Crystal, Symmetry, Case, Method, Remark, Result
Si0.5Ge0.5(100)-2×1 surface with one chlorine atom bonded to each end of every dimer, -, "reaction SiH3Me → SiH2Me* + H* (SiH3Me = methylsilane), 1.22 nm² supercell", HSE06-D3(BJ)//r²SCAN+rVV10, not checked against measurements; one random arrangement of the alloy, energy of the adsorbed products relative to the separated reactants 0.22 eV
adsorbed HN(CH3)2 on Al/Ni-terminated NiAl(110), -, -, rev-vdW-DF2, -, zero-point energy change on adsorption (ΔZPE) 0.07 eV; q_Bader(ads) -0.09 e; ΔΦ (after minus before adsorption) at one adsorbate per 0.94 nm² -1.14 eV; maximum harmonic vibrational wavenumber of the adsorbate 3266 cm⁻¹
cubic zinc-blende Al0.67Sc0.33N with 16.7% of the cations substituted by Gd, -, "cell and ions relaxed to zero stress, single Al24Sc16Gd8N48 SQS cell", HSE06 on r²SCAN+rVV10 geometries, not checked against measurements, energy referenced to the wurtzite polymorph 149.0 meV per formula unit
bare Mo(110) surface, -, "surface Mo atom (bonded to 10 Mo, and to O and C of the adsorbate; 0.1 Å above the adsorbate-free surface's top heavy atom) beside the adsorbed product of the step OMe* → O* + CH3* (earlier: OMe is adsorbed alone), at a coverage of 0.89/nm²", RPBE ΔSCF on r²SCAN+rVV10 geometries, the product may have lower forms, BE(Mo 3d5/2) relative to the Fermi edge with single-line experimental calibration 227.89 eV; ΔE_B(Mo 3d5/2) relative to the substrate line 0.00 eV
dangling bond of N3≡Ga• type near the SiO2 interface with both polar faces of GaN, -, "0.7 Å inside GaN from interface 1 between its (0001) Ga face and SiO2, Fermi level at the GaN valence band maximum, H2 molecule as reference", HISS, one site in one model; not checked against measurements, formation energy relative to the H-passivated site (q = +1) -2.28 eV; formation energy relative to the H-passivated site (q = 0) 1.20 eV; formation energy relative to the H-passivated site (q = -1) 5.61 eV
clean gold (111) surface, -, "ordered monolayer of the thiol C7H8S (R-SH → RS* + ½ H2, R = benzyl)", BEEF-vdW on rev-vdW-DF2 geometries, this kind of calculation missed its lab check; without the metal adatoms that real thiolates bind; without the herringbone reconstruction, "surface density that minimises the energy per adsorbed molecule (3.43, 3.92 and 4.58 compared) 4.58 molecules/nm²"
Cu, Fm-3m, "Nb on Cu's site next to a vacancy of Cu, in the lowest form on its migration path", DFT (r2SCAN), a rival form or path lies close; the same calculation in PBEsol missed its lab check, defect relaxation volume 2.9 Å^3
gaseous GaFBr2, -, name: dibromofluorogallium, ωB97X-D3(BJ), -, zero-point energy E_ZP 0.109 eV